Computed values

[r2SCAN+D3(BJ)-ATM+SOC] Sc2Te (space group #139), point defect Sc_Te^0, 30-atom host supercell, Sc-rich regime: E_f = 1.72 eV